HISS gives Al on Zr's site near the interface of amorphous ZrO2 on amorphous Al2O3 (4.7 Å into the amorphous ZrO2 from interface 1, at a site bonded to 6 O) (remark: one site in one model; a metastable level in HSE06; the same calculation in HSE06 missed its lab check) an ε(0/-1) − E_VBM, a-ZrO2 of 1.26 eV.
DFT (PBEsol) predicts that Zn/Rh(111) (single adatom) has a nearest-neighbor Rh distance at the saddle point of the minimum-barrier hop of 2.42 angstrom, a zTS − z_top(clean) for the lowest-barrier hop of 1.98 angstrom, a QTAIM (Bader) charge at the saddle point of the lowest-barrier hop of 0.34 e and a magnitude of the adatom's Hirshfeld spin moment at the transition state of the lowest-barrier hop of 0.00 μB.
ωB97M-V//ωB97X-D3(BJ) gives the reactant-side complex (gas-phase protolysis, Hf(OH)3F + H2O → Hf(OH)4 + HF) (singlet) (remark: not checked against measurements) a H(298 K) − ΣH(free reactants, 298 K) of -57.3 kJ mol⁻¹.
r²SCAN with HSE06 band edges predicts that the Y_Zn defect in zinc-blende ZnS (No. 216) (with the pure elements as reservoirs) (remark: not checked against measurements) has a formation energy (EF = Eg/2) of -1.85 eV and an equilibrium charge state for a mid-gap Fermi level of 1 e.
LAK on r²SCAN geometries gives an O atom (bonded to 3 In and 1 Zn; 2.53 Å from the defect) at an O vacancy holding one H (charge +1; as H on metal; the missing O was bonded to 4 In; nearest metals In at 2.1 Å, In at 2.3 Å, In at 2.3 Å, In at 2.5 Å and In at 3.1 Å) in a-In–Ga–Zn–O with cation ratio In:Ga:Zn = 3:1:1 (remark: such values missed their lab check; a learned potential made the glass; the sign means little, as η is near 1) an electric quadrupole coupling constant C_Q of the O-17 nucleus of 1.35 MHz.
ωB97M-V//ωB97X-D3(BJ) gives the gas-phase dissociation BCl2(hfac) → BCl(hfac) + Cl (hfac: hexafluoroacetylacetonato) (remark: not checked against measurements) a dissociation energy at 0 K of 2.61 eV.
RPBE on r²SCAN geometries predicts that the Sc_Co defect in CoSi2 (No. 225) (remark: not checked against measurements) has a defect formation energy of dissolved Sc, chemical potentials fixed by bulk Sc and bulk Co of 2.91 eV.
harmonic transition-state theory on rev-vdW-DF2 predicts that the reaction AlH(Cp)* → AlH* + (Cp)* on Al-terminated NiAl(100) (remark: this method missed its lab check on barriers; an adsorbate's ring lies on the surface, and has nearly left its metal; the barrier may be far too high, as the path may not begin at the reactant's lowest pose; no saddle, as the path falls straight to the products) has a log10 of the forward rate constant in s⁻¹ at 200 °C of 7.7, a log10 of the forward rate constant in s⁻¹ at 300 °C of 8.9 and a log10 of the forward rate constant in s⁻¹ at 400 °C of 9.7.
hybrid DFT (HSE06) predicts that the (K_i + Zr_Si) complex in alpha-quartz SiO2 (charge 0, spin 1/2, about C1 symmetry, nucleus: O with 1 Si at 1.58 Å and 1 Zr at 2.00 Å, 2.0 Å from the atom with the most spin) (remark: this charge is never the stable one) has a ¹⁷O HFC principal value Aii (lowest in magnitude) of -6.54 MHz, an intermediate-magnitude principal value of the ¹⁷O hyperfine tensor of -7.63 MHz, a ¹⁷O A-tensor eigenvalue of largest magnitude of -12.5 MHz and a core-polarization contribution to the ¹⁷O isotropic hyperfine coupling constant of 0.27 MHz.
transition-state theory on PBEsol predicts that a single sodium adatom on a bare GaN(10-10) surface (remark: the same calculation in r2SCAN+rVV10 missed its lab check on barriers; the prefactor is assumed, and may be tenfold off) has a hopping rate per path in the second easiest direction at 25 °C of 0.058 s⁻¹, a hopping rate per path in the second easiest direction at 100 °C of 48 s⁻¹, a hopping rate per path in the second easiest direction at 250 °C of 110000 s⁻¹ and a hopping rate per path in the second easiest direction at 400 °C of 8.6e+06 s⁻¹.
PBEsol ΔSCF on HSE06 geometries gives a Si atom (bonded to 4 O at 1.59 to 1.70 Å; 2.7 Å from the defect's centre; 1.6 Å into the amorphous SiO2 from the interface) at an O vacancy with added 2 H (charge +4; 0.3 Å into the amorphous HfO2 from the interface) in a stack of bilayer of a-HfO2 on top of a-SiO2 (remark: atoms' shifts narrowly missed their lab check; one small model of the interface; includes a wider rearrangement of the stack; an unsure alignment; the passivant doesn't stay bonded at the defect; the frozen core made Si's shifts 12% too large in test molecules) a Si 2p binding energy shift relative to the average inside the defect-free amorphous SiO2 of 1.80 eV, a Si 2p initial-state shift with respect to the average binding energy in the interior of the amorphous SiO2 without the defect of 1.98 eV and a ΔBE(Si 2p), final-state component, w.r.t. avg. BE inside defect-free a-SiO2 of -0.18 eV.
DFT (r2SCAN) gives B at a vacancy trap on the C sublattice of ZrC (No. 225) (B next to 6 Zr) (remark: not checked against measurements) a binding energy Eb between the vacancy and the B interstitial (zero-point vibrations omitted, positive if binding is favourable) of 2.40 eV and an interstitial B–vacancy binding energy including zero-point energy (positive = attractive) of 2.42 eV.
LAK with a full core hole on r²SCAN geometries predicts that an O atom (neighbours Ga at 1.83 Å (which has 4 O), Zn at 2.02 Å (4 O), In at 2.09 Å (5 O); 2.58 Å from the defect) at an O vacancy (charge +2; the missing O was bonded to 2 In, 1 Ga and 1 Zn; nearest metals Zn at 2.2 Å, Ga at 2.3 Å, In at 2.5 Å, In at 2.5 Å and Ga at 3.2 Å) in a-In–Ga–Zn–O with cation ratio In:Ga:Zn = 4:1:1 (1 eV broadening, energy scale calibrated to ZnO's measured peak) (remark: not checked against measurements; a learned potential made the glass; includes a lasting rearrangement of the glass) has an O K-edge XAS peak cross-section (1st of 2 peaks) of 0.98 Mb and an oxygen K-edge photoabsorption cross section at peak 2 of 2 of 0.39 Mb.
DFT (r2SCAN) predicts that an O atom (bonded to 1 In and 2 Ga; 3.00 Å from the defect) at interstitial H (charge -1; as a hydroxyl; nearest metals Ga at 2.4 Å, In at 2.6 Å, Ga at 2.7 Å, Ga at 2.9 Å and Ga at 2.9 Å) in amorphous In-Ga oxide (In:Ga = 1:5) (remark: such values missed their lab check; a learned potential made the glass; metals trap two of the electrons, and in HSE06 such forms are almost never as stable as charge +1) has an electric quadrupole coupling constant C_Q of the O-17 nucleus of 4.59 MHz and an electric field gradient asymmetry parameter of 0.47.
binary-encounter-Bethe (BEB) theory on G0W0 levels//ωB97X-D3(BJ) gives gaseous GaCl2(hfac) (name: dichloro(hexafluoroacetylacetonato)gallium) (remark: not checked against measurements) a total electron ionization cross section at 100 eV of 25.6 Å², a total electron ionization cross section at 200 eV of 22.5 Å², a total electron ionization cross section at 500 eV of 14.5 Å² and a total electron ionization cross section at 1000 eV of 9.19 Å².
r²SCAN on r²SCAN+rVV10 geometries gives a free-standing (101) film of 6 cation layers cut from anatase (I41/amd) TiO2 (2×1 cell, bare, doped with 1 Be for Ti and 1 O vacancy per 39 Å² cell, dopants in the middle layers) (remark: not checked against measurements) a solution energy (taking up wurtzite BeO and giving off rutile TiO2) of 2.289 eV per Be and a magnitude of the change in the vacuum-level step ΔE_vac due to doping of 0.19 eV.
LAK on r²SCAN geometries predicts that bulk GaP (F-43m) in which 3.12% of the phosphorus sites are occupied by germanium (impurity density 7.7×10²⁰ cm⁻³) (periodic array of neutral dopants, at the undoped r2SCAN lattice, no spin-orbit coupling) (remark: not checked against measurements; the mass is rough, as the band is strongly mixed) has a band velocity renormalization v/v_undoped at the Fermi surface (corrected for Brillouin-zone folding) of 0.98.
r²SCAN-D4/SMD//B3LYP-D4 predicts that Si(OH)F2-OSi(OH)3 + NH4⁺/F⁻ (aqueous Si–O cleavage, SiO2 cluster model) (3 further explicit waters, etchant at 1 mol/L, its parts already together, an alternative to the lowest path found, associative path) (remark: this method missed its lab check) has a Δ‡G at 25 °C (greatest increase from the reactants or any preceding local minimum) of 54.7 kJ mol⁻¹.
DFT (r2SCAN) gives the oxygen-vacancy–nitrogen complex near the interface of SiO2-capped GaN(1-100) (0.7 Å into the amorphous SiO2 from interface 1) (remark: one site in one model; includes a wider rearrangement of the stack; the same calculation in HSE06 missed its lab check) a 0/-1 trap level above the GaN valence band edge of 1.11 eV.
DFT (r2SCAN) gives B at a vacancy trap on the Ta sublattice of TaN (No. 189) (the lowest of the inequivalent Ta sites, B next to 2 N) a B vibrational energy ħω (lowest of three modes, frozen host lattice) of 60 meV, a second-lowest of the three local vibrational mode energies of B (host atoms fixed) of 72 meV and a ħω_max of the three B modes (fixed host) of 87 meV.
RPBE//r²SCAN+rVV10 predicts that the reaction 1/2 Br2(g) → Br(surface) on initially bare Mo(100), after adsorbing 5.1 Br per nm² (0.79 nm² cell) (remark: r2SCAN+rVV10 missed its lab check; r2SCAN+rVV10's magnetism here may be an artefact) has an average ΔE of reaction over the coverage range from zero to the present coverage of -2.52 eV and a mean energy change of the reaction on going from 2.5 nm⁻² to this coverage of -2.48 eV.
LAK on r²SCAN geometries gives an O atom (bonded to 3 Ga at 1.83 to 1.95 Å) in Ga-Zn-O in the amorphous phase (Ga:Zn at. ratio 5:1) (defect-free, quenched sample 6) (remark: such values missed their lab check; a learned potential made the glass) an electric quadrupole coupling constant C_Q of the O-17 nucleus of 4.97 MHz.
rev-vdW-DF2 predicts that the band of the O-H stretch of weakly hydrogen-bonded OH bonded to two Al (the lower in wavenumber of 2 such; 2 modes per cell) at the reacting site after the step Ru(chd)(CO)3 → Ru(chd)(CO)2* + CO (chd = 1,3-cyclohexadiene) on hydroxylated (0001) surface of α-Al2O3 at a bridging OH coverage of 15.3 nm⁻² (1.4 nm² cell) (remark: such values missed their lab check in r2SCAN+rVV10; the product may have lower forms) has an intensity-weighted centroid of the harmonic frequencies of 3613 cm⁻¹.
hybrid DFT (HSE06) predicts that an As dangling bond backed by one each of Al, Ga and In, with an Br atom added, near the interface of Al2O3 on As-terminated In0.5Ga0.5As(001) (0.8 Å into the In0.5Ga0.5As from interface 2, the lower As-terminated (001) face of In0.5Ga0.5As against Al2O3) (remark: one site in one model; one charge is only metastable; a lower structure may be missing; the passivant doesn't stay bonded at the defect; includes a wider rearrangement of the stack; the defect moves or rebonds away from this site; this method missed its lab check) has a -1/-2 trap level above the In0.5Ga0.5As valence band edge of 0.87 eV.